Calculated properties

Crystal & Case & Method & Remark & Average H–Zn bond length (2 bonds of the defect H, 64-site supercell, single k-point) [Å] \\
\hline
ZnSe & vacancy–H defect pair (V$_{\mathrm{Se}}$–H$_{\mathrm{i}}$), orthorhombic C_2v center, charge q = -1 & HSE06 at r2SCAN's lattice & the cell may be too small & 1.732 \\